{"formula": "clean (110) surface of tungsten", "case": "reaction HfCp(OMe)3 → C8H13HfO3* + H* (by C-H scission; HfCp(OMe)3 = (cyclopentadienyl)trimethoxohafnium) at a full inhibitor layer of (dimethylamino)trimethylsilane (bound by SiMe3(NMe2) → SiC5H14N* + ½ H2; 2.0 per nm²), less one molecule per cell,, 1.48 nm² slab cell, gas phase at 10 Pa", "xc": "transition-state theory on r2SCAN+rVV10", "remark": "not checked against measurements; other bonds change too; with estimated vibrations", "log10 of the back-reaction rate constant in s⁻¹ at 250 °C": -9.4}